When a S interstitial (S_i) in Ti5Ge4 [Pnma] is calculated with DFT (r2SCAN), the binding energy of one added S atom is -0.89 eV, the volume that one added S atom takes up is 18.0 Å³ and the change of the cell's net moment with one S atom added is 0.00 μB.

We ran DFT (r2SCAN) on a S interstitial (S_i) in Ni2Pt3 [P-1] and found that its binding energy of one added S atom is -1.59 eV, its volume that one added S atom takes up is 15.3 Å³ and its change of the cell's net moment with one S atom added is -2.88 μB.

We ran DFT (r2SCAN) on a S interstitial (S_i) in D03 TaW3 (remark: sensitive to the k-mesh) and found that its binding energy of one added S atom is -4.03 eV.

We ran DFT (r2SCAN) on interstitial S in α-Sr2V2O7 [P-1] and found that its binding energy of one added S atom is -1.68 eV, its volume that one added S atom takes up is 18.5 Å³ and its change of the cell's net moment with one S atom added is 0.00 μB.

We ran DFT (r2SCAN) on a S interstitial (S_i) in magnesium metasilicate ilmenite and found that its binding energy of one added S atom is -7.27 eV, its volume that one added S atom takes up is 27.1 Å³ and its change of the cell's net moment with one S atom added is 0.00 μB.

When interstitial S in Fe5B2 [Cmmm] is calculated with DFT (r2SCAN), the binding energy of one added S atom is -2.86 eV, the volume that one added S atom takes up is 19.6 Å³ and the change of the cell's net moment with one S atom added is 0.16 μB.

We ran DFT (r2SCAN) on a S interstitial (S_i) in TaW7 [P4/mmm] and found that its binding energy of one added S atom is -4.64 eV, its volume that one added S atom takes up is 20.7 Å³ and its change of the cell's net moment with one S atom added is 0.00 μB.

We ran r2SCAN+rVV10 on a S interstitial (S_i) in HgCdTe2 [P-4m2] and found that its binding energy of one added S atom is -0.87 eV, its volume that one added S atom takes up is 7.6 Å³ and its change of the cell's net moment with one S atom added is 0.00 μB.